Compound & Symmetry & Case & Theory & Result \\
\hline
ZnIn2GeN4 & I-42m & carriers: electrons & a model fitted to full electron-phonon transport (PBEsol, on bands fitted to HSE06's) & n-type PF_max (averaged over directions, model fitted to full electron-phonon matrix elements) 14 μW/(cm K²) \\
yttrium oxytelluride & P-3m1 & - & r²SCAN & magnetic moment 0.00 μ_B/atom \\
Cu2CdO4 & I4_1/a & - & HSE06, on the structure from r²SCAN+U & ion-clamped dielectric constant from the HSE06 hybrid functional 7.40 \\
PtSi2 & P4/mmm & - & r²SCAN & magnetic moment 0.00 μ_B/atom \\